orthorhombic ordered Zr2Ta0.5Nb0.5MoN4 [Fmm2, orthorhombic], +3% biaxial strain in (001), no Poisson relaxation
functional: DFT (PBE)
density of states within about 0.4 eV of the Fermi level: 0.365 states/eV per atom

Hf5ZrN6 [P2/m]
functional: PW91
density of states within about 0.4 eV of the Fermi level: 0.284 states/eV per atom

trigonal NiCo10Fe3 [P3m1, trigonal]
functional: r2SCAN meta-GGA
density of states within about 0.4 eV of the Fermi level: 0.810 states/eV per atom
spin polarisation near the Fermi level: -68.48 %
largest spin moment on one atom: 2.728 μB

orthorhombic Al3NiRu2 [Pmmm, orthorhombic], under uniaxial strain of +1.5% in the [100] direction
functional: DFT-LDA
density of states within about 0.4 eV of the Fermi level: 0.372 states/eV per atom

Nb3WPt4Si4 [Pm]
functional: DFT (PBE)
density of states within about 0.4 eV of the Fermi level: 0.563 states/eV per atom

monoclinic ordered WSe0.25Te1.75 [Pm, monoclinic], (001) in-plane biaxial strain of -1.5%
functional: DFT-LDA
remark: doubtful: the average over energy may be far from the value at the Fermi level itself, and can even change the other way
density of states within about 0.4 eV of the Fermi level: 0.268 states/eV per atom

tetragonal NiCoSi4 [I41/amd, tetragonal]
functional: TPSS
density of states within about 0.4 eV of the Fermi level: 0.186 states/eV per atom

tetragonal BiTl [P4/mmm, tetragonal]
functional: PBE+D3(BJ)
density of states within about 0.4 eV of the Fermi level: 0.505 states/eV per atom
highest zone-centre vibration of the computed cell: 73.72 cm⁻¹